Simulation summary

- CsRbMgMnF6 (Pmmm): PBEsol+U (remark: doubtful: it includes the strain energy of another functional's geometry) mixing enthalpy with respect to P4/mmm Rb2MgMnF6 and P4/mmm Cs2MgMnF6 1.144 meV/atom